ordered CuAl0.5Ga0.5SSe in C2, #5 was studied in r²SCAN, where its ω_max(Γ) of the simulation cell equals 417.4 cm^-1 and its energy relative to the composition-weighted average of CuAlSSe and CuGaSSe in their I212121 forms equals 1.139 meV per atom.